Relaxed structures from a DFT study of Ca on Hf's site next to Ta on Hf's site in HfO2 (P21/c)

They can include metastable forms, forms that only their symmetry keeps from distorting, and reference structures, such as a clean host or a free molecule. Many lattices were held, and may come from another functional. Learned potentials proposed many of the starting structures, and made any amorphous part.

A supercell with the defect (1 Ca, 46 Hf, 96 O and 1 Ta atoms, charge -2, net moment 1 μB), relaxed in HSE06:
144
Lattice="-4.2489 10.3633 -5.2169 4.2489 10.3633 5.2169 11.0918 -5.1816 -5.2374" pbc="T T T"
Hf 7.747 5.403 -8.901
O 6.09 6.446 -8.047
O 6.566 9.129 -7.839
O 6.646 3.819 -7.736
O 8.493 5.91 -7.076
O 8.475 0.846 -7.036
O 3.354 6.043 -7.029
O 8.472 11.207 -7.018
Hf 5.078 10.143 -6.762
Hf 5.12 5.007 -6.747
Hf 7.308 2.37 -6.316
Hf 2.193 7.554 -6.311
Ca 7.31 7.61 -6.315
O 9.055 3.404 -6.055
O 9.016 -1.72 -6.041
O 3.923 3.474 -6.026
O -1.188 8.624 -6.049
O 3.892 8.634 -6.042
O 9.248 8.616 -5.968
O 10.862 -3.915 -5.383
O 5.733 11.67 -5.36
O 10.858 1.238 -5.345
O 5.733 1.257 -5.345
O 0.62 6.428 -5.342
O 10.859 6.432 -5.341
O 0.624 11.621 -5.337
O 10.852 11.627 -5.343
O 5.63 6.373 -5.244
O 6.258 3.91 -5.122
O 1.104 9.113 -5.118
O 6.11 9.211 -5.076
O 8.051 1.706 -4.429
O 2.899 6.929 -4.407
O -2.179 12.094 -4.416
O 2.93 12.089 -4.42
O 8.046 12.082 -4.432
Hf 4.67 2.829 -4.151
O 8.112 6.901 -4.246
Hf 4.668 7.979 -4.155
Ta 9.763 8.016 -4.179
Hf 4.655 13.17 -4.154
Hf 9.765 -2.379 -4.143
Hf 9.764 2.813 -4.149
Hf -0.446 7.979 -4.143
Hf -0.465 13.174 -4.133
Hf 9.761 13.176 -4.142
Hf 6.864 0.217 -3.708
Hf 11.967 0.195 -3.7
Hf 1.765 5.402 -3.694
Hf 6.887 5.447 -3.709
Hf 11.969 5.421 -3.713
Hf 1.764 10.575 -3.689
Hf 6.862 10.583 -3.709
Hf 11.99 10.572 -3.715
Hf 6.881 15.76 -3.702
O -1.603 9.474 -3.462
O 8.517 -0.907 -3.422
O 3.481 4.324 -3.416
O 8.588 4.289 -3.415
O 3.472 9.494 -3.412
O 8.584 9.489 -3.416
O 3.486 14.692 -3.434
O 8.566 14.65 -3.42
O 5.296 1.339 -2.732
O 10.421 1.372 -2.735
O 0.192 6.51 -2.72
O 5.295 6.534 -2.683
O 10.407 6.519 -2.724
O 0.199 11.702 -2.723
O 5.308 11.699 -2.738
O 10.417 11.685 -2.738
O 5.302 16.879 -2.734
O 5.77 -1.339 -2.51
O 0.684 3.843 -2.509
O 5.777 3.844 -2.504
O 10.911 3.866 -2.508
O 0.693 9.014 -2.505
O 5.783 9.032 -2.484
O 10.879 9.016 -2.532
O 0.688 14.217 -2.515
O 5.783 14.206 -2.508
O 2.502 0.864 -1.809
O 7.602 0.874 -1.822
O 2.497 6.047 -1.799
O 7.575 6.006 -1.751
O 12.734 6.066 -1.833
O 2.504 11.233 -1.81
O 7.614 11.233 -1.807
O 2.494 16.401 -1.8
Hf 4.221 -0.213 -1.534
Hf -0.89 4.955 -1.527
Hf 4.229 4.973 -1.53
Hf 9.325 4.972 -1.543
Hf -0.912 10.144 -1.544
Hf 4.217 10.147 -1.537
Hf 9.326 10.144 -1.545
Hf -0.86 15.339 -1.512
Hf 4.22 15.325 -1.538
Hf 1.329 2.377 -1.089
Hf 6.438 2.379 -1.095
Hf 11.554 2.379 -1.106
Hf 1.323 7.557 -1.072
Hf 6.433 7.555 -1.084
Hf 11.545 7.554 -1.107
Hf 1.317 12.745 -1.072
Hf 6.46 12.75 -1.091
Hf 1.33 17.928 -1.079
O 3.053 3.462 -0.805
O 8.158 3.452 -0.813
O 13.274 3.468 -0.821
O 3.047 8.64 -0.802
O 8.153 8.636 -0.814
O 3.076 13.802 -0.828
O 4.866 6.437 -0.098
O 9.971 6.446 -0.127
O 4.894 11.621 -0.129
O 0.253 3.915 0.083
O 5.356 3.93 0.106
O 10.466 3.942 0.096
O 0.246 9.102 0.125
O 5.348 9.111 0.117
O 10.457 9.111 0.085
O 0.391 14.309 0.105
O 5.367 14.294 0.103
O 0.238 19.466 0.112
O 2.066 6.912 0.817
O 7.169 6.928 0.822
O 12.277 6.898 0.773
O 2.096 12.072 0.791
O 7.188 12.102 0.801
O 2.074 17.262 0.799
Hf 3.776 7.998 1.088
Hf 8.9 7.988 1.07
Hf 3.796 13.17 1.067
Hf 6.009 5.402 1.522
Hf 6.015 10.588 1.513
O 2.612 4.309 1.821
O 2.611 9.505 1.807
O 7.733 9.51 1.785
O 2.633 14.674 1.803
O 4.454 6.536 2.5
O 4.452 11.701 2.477
O 4.925 9.04 2.723
Hf 3.357 10.154 3.692
